According to r²SCAN, LuNiZnSi$_{2}$(114) in I$\bar{4}$m2 (non-spin-polarized) has a surface energy of 1.57 J/m2.

According to r²SCAN, Ba$_{4}$Pb$_{3}$Ti$_{4}$Nb$_{4}$O$_{24}$(100) in P$\bar{4}$3m has a surface energy of 0.94 J/m2.